compound  symmetry  system  functional  remark  result  experimental value
Bi1 Sb3 Te6  #6  isolated sheet, number of layers: 1  PBE+D3  -  electron affinity 4.13 eV  -
CuPt-ordered GaAlAs2  R3m  -  DFT-r2SCAN  doubtful: it includes the strain energy of another functional's geometry  formation energy -0.54 eV/atom  -
Co1 Fe1  #65  -  DFT-PBE  -  magnetic moment 2.13 μB/atom  Co1 Fe1 (CuZn type, Pm-3m): saturation moment per atom 2.35 μB (0 K, ordered state)
Ge2 Hf1 O8 Si1  #10  -  HSE06@PBE  -  computed band gap 3.79 eV  -
Hf1 S4 Ti1  #10  isolated sheet, number of layers: 1  DFT (LDA)  -  ionization potential 6.23 eV  -
In3Al2GaSe6  -  sheet  DFT-PBEsol  doubtful: the cell and its end members may not have kept one structure  energy of mixing from InGaSe2 and InAlSe2 as such sheets -2.242 meV/atom  -
NaCl-type MgSe (001) surface  -  16.3 Å thick film  HSE06@PBE  -  electron affinity 3.04 eV  -
wurtzite CdTe  P63mc  (11-20) surface, 6.9 Å film  PBEsol+D3  -  surface energy 0.42 J/m2  -
Ta2Nb2AsP3  C2  W substituting for Ta (site 2 of 2), 1 in 8  DFT (LDA)  -  substitution energy 1.04 eV  -
Au1 In4 (100) surface  #12  9.2 Å thick film  DFT-PBEsol  -  work function 4.08 eV  -
In2Ga3AlAs5P  P1  -  PET-MAD-S 1.6+D3(BJ) (machine-learned potential)  -  shear modulus (Hill average) 36.34 GPa; Young's modulus (Hill average) 91.94 GPa; highest zone-centre vibration of the computed cell 385.6 cm⁻¹; energy of mixing from In2Ga3AlAs6 and In2Ga3AlP6 in the C2 structure 2.500 meV/atom; Poisson's ratio (Hill average) 0.265; Vickers hardness (empirical estimate) 5.487 GPa  -
stannite Cu2ZnGeS4  #121  neutral Cu self-interstitial, supercell of 32 atoms  DFT-r2SCAN  -  largest shift of a host atom 0.144 Å  -